The neutral B interstitial (Bᵢ) in V₃MoSe₈ (Pm, #6) (cell size N_atoms = 24) was studied in LDA, where its density of states N(E) averaged over approximately EF ± 0.4 eV equals 0.532 states/eV per atom, its net spin magnetization integrated over the cell equals 0.002 μ_B and its maximum site-projected spin moment equals 0.004 μ_B.
Within BEEF-vdW, a Zr substitutional on In (ZrIn) (site 2 of 2) in In₃Te₄ (R3̄m, #166) (1 out of 12) is found to have a density of states N(E) averaged over approximately EF ± 0.4 eV of 0.317 states/eV per atom.
Within HSE06, a neutral Y monovacancy (VY) (next to 3 Ga, 12 Ni and 1 Y) in GaNi₈Y₃ (Cm, #8) (cell size N_atoms = 36) is found to have a density of states N(E) averaged over approximately EF ± 0.4 eV of 0.502 states/eV per atom.
Within LDA, a Mn substitutional on Cr (MnCr) in PtCr₄Mo (F4̄3m, #216) (1 out of 16) is found to have a density of states N(E) averaged over approximately EF ± 0.4 eV of 0.944 states/eV per atom.
A Zn substitutional on Co (ZnCo) (site 4 of 4) in Cu₂AgCo₂ (P3m1, #156) (doped with 8.33% zinc) was studied in PBEsol, where its density of states N(E) averaged over approximately EF ± 0.4 eV equals 0.676 states/eV per atom, its spin polarisation in the vicinity of the Fermi level equals -46.82 %, its net spin magnetization integrated over the cell equals 17.33 μ_B and its maximum site-projected spin moment equals 1.657 μ_B.
A Li substitutional on Cu (LiCu) in CuPd₂Mg (C2/m, #12) (1 out of 8) was studied in HSE06, where its density of states N(E) averaged over approximately EF ± 0.4 eV equals 0.165 states/eV per atom.
Within LDA, BiPd₃Mg₂ (C2/m, #12) is found to have a density of states N(E) averaged over approximately EF ± 0.4 eV of 0.338 states/eV per atom.
Within r²SCAN, GaPdRhBa₂ (P4/nmm, #129) is found to have a density of states N(E) averaged over approximately EF ± 0.4 eV of 0.409 states/eV per atom.